| compound | case | functional | remark | minimum bond length from adsorbed-species hydrogen to surface iridium [angstrom] |
|---|---|---|---|---|
| atomic hydrogen adsorbed on iridium (211) with CO preadsorbed at 7.3 per nm² | supercell area of 1.09 nm² | rev-vdW-DF2 | the layer rearranges into a lower form than its reference | 1.77 |